Simulation summary

r2SCAN+rVV10 gives a surface Ru atom (bonded to H and 9 Ru, and to N and Si of the adsorbate; 1.1 Å below the adsorbate-free surface's top heavy atom; one of 2 alike) beside reacted trisilylamine (split into H4NSi3 (on O and Ru) and 5 × H (on Ru)) on (2×2)-O_hcp/Ru(0001) at θ_O = 0.25 (adsorbed at an areal density of 0.99/nm²) (remark: other products may be lower) a bond length d(Ru-H) of 1.91 Å, a shortest Ru–Ru bond length of 2.63 Å, a longest Ru–Ru bond length of 2.83 Å, a substrate–adsorbate bond distance d(Ru–N) of 2.22 Å and a substrate–adsorbate bond distance d(Ru–Si) of 2.43 Å.